Computed values

compound	symmetry	case	method	remark	result
a-InGaZnO4 (low density, 4.75 g/cc)	-	Zn atom (bonded to 4 O; 3.42 Å from the defect) at interstitial H (charge +1; as a hydroxyl; nearest metals Ga at 2.6 Å, In at 2.8 Å, Ga at 2.9 Å, Zn at 3.0 Å and Zn at 3.4 Å)	r2SCAN	not checked against measurements; a learned potential made the glass; without the cell's charged background, about 0.2 eV higher per unit of positive charge; with the core hole its sign may differ	Zn 1s binding energy shift in the initial-state approximation, relative to the Zn mean in the pristine film -0.42 eV; initial-state Zn 1s core-level binding energy shift relative to the same atom in the defect-free structure 0.19 eV
gas-phase reaction HfCl3(NHMe) → HfHCl3 + HN=CH2	-	-	transition-state theory on ωB97M-V//PBE0-D3(BJ)	not checked against measurements; the saddle lies below the separated products	log10 of the high-pressure-limit rate constant in s⁻¹ at 200 °C -7.9; log10 of the high-pressure-limit rate constant in s⁻¹ at 300 °C -4.3; log10 of the high-pressure-limit rate constant in s⁻¹ at 400 °C -1.7
adsorbed TaBr2 + adsorbed H → adsorbed TaBr + adsorbed HBr on Si-terminated TaSi2(10-12)	-	-	harmonic transition-state theory on RPBE//rev-vdW-DF2	-	log10(k_f/s⁻¹) at 200 °C, per site at unit coverages -0.7; log10(k_f/s⁻¹) at 300 °C, per site at unit coverages 1.7; log10(k_f/s⁻¹) at 400 °C, per site at unit coverages 3.4; lg(k_rev/s⁻¹) at 300 °C, site-normalised, unit coverages 10.4
Al(CH3)3I(a) → Al(CH3)2I(a) + CH3(a) at the Al-terminated Al3Ti(110) surface	-	-	harmonic transition-state theory on r²SCAN+rVV10//rev-vdW-DF2	the same calculation in rev-vdW-DF2 missed its lab check on barriers; only an estimate, as no saddle converged	log10 of the forward rate constant in s⁻¹ at 200 °C 8.6; log10 of the forward rate constant in s⁻¹ at 300 °C 9.4; log10 of the forward rate constant in s⁻¹ at 400 °C 10.0
gaseous HfOBr⁻	-	singlet, anion of: bromooxohafnium	ωB97X-D3(BJ)	-	harmonic wavenumber of normal mode 1 of 3 in order of increasing frequency 113 cm^-1; harmonic wavenumber of normal mode 2 of 3 in order of increasing frequency 209 cm^-1; harmonic wavenumber of normal mode 3 of 3 in order of increasing frequency 915 cm^-1
H2 on Cp-precovered Rh(111) (2.5 Cp/nm²)	-	surface cell area 1.57 nm²	optB88-vdW//rev-vdW-DF2	the same calculation in rev-vdW-DF2 missed its lab check on clean surfaces; an adsorbed state may be short-lived; it may split as it lands; the clean surface's cell may differ in width	coverage-induced change in adsorption energy from the clean surface (positive if weaker) 0.25 eV
amorphous In-Ga-Zn-O (In:Ga:Zn = 4:1:1)	-	In atom (bonded to 6 O at 2.07 to 2.28 Å), quenched, defect-free, sample ID 1	r²SCAN with semicore states	such values missed their lab check, which had only other elements; a learned potential made the glass	quadrupole coupling constant C_Q of ¹¹⁵In 134 MHz
beta-trisilicon tetranitride	P63/m, No. 176	H at an interstitial site paired with a Si-on-N antisite (H_i–Si_N), charge -1, spin 1/2, on the N site with 3 Si at a mean 1.74 Å, about C1 symmetry, nucleus: Si with 1 H at 1.57 Å and 3 Si at 2.14 to 2.22 Å, part of the defect and with the most spin	HSE06	this charge is never the stable one	spin-up minus spin-down electron count in the atom's Voronoi cell 0.253 electrons; integrated s spin density inside the atomic PAW sphere 0.053 electrons; PAW-sphere p spin population of the atom 0.023 electrons; atomic d spin population ρ_d (PAW sphere) 0.031 electrons
gas-phase reaction TiCl3(NMe2) → TiCl2(NMe2) + Cl	-	-	a collision-limit estimate on PBE0-D3(BJ)	not checked against measurements	upper limit of log10 k∞ (k∞ in s⁻¹) at 200 °C -26.8; upper limit of log10 k∞ (k∞ in s⁻¹) at 300 °C -19.2; upper limit of log10 k∞ (k∞ in s⁻¹) at 400 °C -13.9
gas-phase dissociative electron attachment e⁻ + AsHMe → AsMe + H⁻	-	-	r²SCAN-D4//ωB97X-D3(BJ)	not checked against measurements	thermochemical threshold E_th(0 K) 2.20 eV
Cl-passivated Si(100)-2×1 with each dimer atom bonded to one Cl	-	reaction SiH3Me → SiH2Me* + H* (opening one of the surface's Si-Si bonds; SiH3Me = methylsilane), 1.18 nm² supercell	r²SCAN+rVV10	not checked against measurements	ΔE_rxn (separated reactants → adsorbed products) 0.76 eV
heavily doped β-Ga2O3 (C2/m) in which Nb occupies 2.5% of the Ga positions (N_Nb = 9.5×10²⁰ cm⁻³)	-	charge-neutral periodic doping, site bonded to 6 oxygen atoms, cell fixed to the undoped r2SCAN lattice, dopant site symmetry m, no spin-orbit interaction	TASK on r²SCAN geometries	not checked against measurements	calculated E_g (undoped host) 4.059 eV
SiH2F2* → SiH2F* + F* step on the Ni-terminated δ-Ni2Si(100) slab (axes b < a < c)	-	-	RPBE//rev-vdW-DF2	it probably has a faster way to split	barrier height from the adsorbed reactant to the transition state 1.11 eV; apparent activation energy relative to the gas-phase reactant -0.03 eV
α-cristobalite SiO2(101) with 4.9 single silanols per nm²	-	etch step (*O)GeF3 + HCl(g) → *OH + GeClF3(g) (HCl breaking the last Ge-O back bond; once the site has reacted with 2 HF; Ge in place of the reacting Si atom; the site also has a dative bond to *OH), 1.63 nm² cell	HSE06-D3(BJ)//r²SCAN+rVV10 with a CCSD(T) cluster correction	r2SCAN+rVV10 missed its lab check on barriers	E_a (from the adsorbed state) 1.30 eV; TS energy relative to isolated reactants 0.91 eV; energy barrier for the back reaction from the adsorbed product complex 1.40 eV
gas-phase ion-pair formation e⁻ + SiH2Me → SiHMe⁺ + H⁻ + e⁻	-	-	B2GP-PLYP-D3(BJ)//ωB97X-D3(BJ)	not checked against measurements	thermochemical threshold E_th(0 K) 10.56 eV
amorphous In-Zn oxide (In:Zn = 1:1)	-	O atom (bonded to 2 In and 1 Zn; to 3 In and 1 Zn without the defect; 3.39 Å from the defect) at an O vacancy (charge 0; the missing O was bonded to 3 In and 1 Zn; nearest metals Zn at 1.8 Å, In at 2.0 Å, In at 2.5 Å, In at 2.7 Å and Zn at 2.8 Å)	r2SCAN	such values missed their lab check; a learned potential made the glass	¹⁷O QCC (C_Q) 3.14 MHz; η (EFG) 0.71
the reaction Mo(C2H5)I3* + H* → MoI3* + C2H6* on Mo(110)	-	-	RPBE//rev-vdW-DF2	this method puts whole depositions too far uphill; a bond is so stretched that an adsorbate may be little more than its pieces	ΔE_r (each adsorbed species calculated separately) -0.06 eV
La-doped tetragonal (P42/nmc) ZrO2 with La on 6.25% of cation sites and compensating vacancies on 1.56% of O sites	-	in-plane cell vectors of the polar phase's (001) plane scaled by -3% biaxial strain, own orientation of lowest energy, one special quasi-random Zr30La2O63 cell	r²SCAN+rVV10	-	effective coordination number of La 7.2; mean bond length around La 2.397 Å; effective coordination number of Zr 6.5; mean bond length around Zr 2.132 Å; effective coordination number of O 3.2; mean bond length around O 2.140 Å
gaseous W(CO)(NO)	-	name: carbonyl(nitrosyl)tungsten	ωB97M-V//ωB97X-D3(BJ)	spin-contaminated	negative-ion energy change on relaxing from the neutral's geometry -0.05 eV
gas-phase ion-pair formation e⁻ + CH2=CMeCOOMe → CH3OCO⁻ + CH3CCH2⁺ + e⁻	-	parent molecule: methyl methacrylate	B2GP-PLYP-D3(BJ)//ωB97X-D3(BJ)	not checked against measurements	thermochemical threshold E_th(0 K) 10.54 eV
N on O's site in amorphous In-Ga-Zn oxide (In:Ga:Zn = 1:1:2)	-	at an O site originally bonded to Zn at 1.96 Å, Zn at 1.97 Å, Zn at 2.12 Å, In at 2.17 Å, Fermi level at the conduction band minimum, against ½N2 and ½O2	HSE06	a learned potential made the glass; not checked against measurements, and a related check on crystals missed; a single hole may be bound too weakly; one site in one model	E_form, charge state 0 4.54 eV
the gas-phase reaction TeH(NHtBu) → Te + tBuNH2	-	-	r²SCAN-D4//PBE0-D3(BJ)	not checked against measurements; the products need a change of spin	ΔH‡ (298 K), one step 128.9 kJ mol⁻¹
bare Pt(111)	-	ordered monolayer of the thiol C8H18S (R-SH → RS* + ½ H2, R = octyl), 5 molecules per nm², 1 per cell	BEEF-vdW on rev-vdW-DF2 geometries	this kind of calculation missed its lab check; such changes were mostly too negative	work function shift relative to the uncoated surface -2.19 eV
SiO adsorbate on CoSi2(111), Si-terminated	-	-	detailed balance with unit sticking on r²SCAN+rVV10//rev-vdW-DF2	the same calculation in rev-vdW-DF2 missed its lab check on binding energies	log10 k_des(200 °C) in s⁻¹ -13.0; log10 k_des(300 °C) in s⁻¹ -7.8; log10 k_des(400 °C) in s⁻¹ -4.3